First-principles data

| compound | space group | system | functional | result |
|---|---|---|---|---|
| K₃P (potassium phosphide) | P6₃/mmc | (10-10) surface, 9.9 Å film | DFT-PBE | average nearest-neighbor distance ⟨dNN⟩ 3.129 Å; distance between the top and bottom atomic planes of the slab 10.69 Å; smallest interatomic separation 2.959 Å |
| BiTaS₄ | Cm | 2D slab, 4 layers | PBE+D3(BJ) | average nearest-neighbor distance ⟨dNN⟩ 2.490 Å; vertical distance between the top and bottom atoms 20.76 Å; mean interlayer d-spacing 5.840 Å |
| ordered GaSe₀.₅S₀.₅ | P3m1 | 2D slab, 3 layers | PBE+D3(BJ) | average nearest-neighbor distance ⟨dNN⟩ 2.409 Å; vertical distance between the top and bottom atoms 20.32 Å; mean interlayer d-spacing 7.801 Å |
| HfVN2 | Pmmn | (001) surface, 5.1 Å film | DFT-PBE | average nearest-neighbor distance ⟨dNN⟩ 2.101 Å; distance between the top and bottom atomic planes of the slab 3.712 Å; smallest interatomic separation 2.091 Å |
| delta1-molybdenum mononitride | - | (11-20) surface, 7.2 Å film | DFT-PBE | average nearest-neighbor distance ⟨dNN⟩ 2.122 Å; distance between the top and bottom atomic planes of the slab 5.617 Å; smallest interatomic separation 2.069 Å |
| B2 MgLi | Pm-3m | (110) surface, 19.4 Å film | DFT-PBEsol | average nearest-neighbor distance ⟨dNN⟩ 2.932 Å; distance between the top and bottom atomic planes of the slab 17.37 Å; smallest interatomic separation 2.885 Å |
| NiAl₂ | Immm | (001) surface, 4.0 Å film | DFT-PBE | average nearest-neighbor distance ⟨dNN⟩ 2.610 Å; distance between the top and bottom atomic planes of the slab 2.635 Å; smallest interatomic separation 2.610 Å |
| NiSi2 | Fm-3m | (111) surface, 12.4 Å film | DFT-PBEsol | average nearest-neighbor distance ⟨dNN⟩ 2.313 Å; distance between the top and bottom atomic planes of the slab 10.66 Å; smallest interatomic separation 2.294 Å |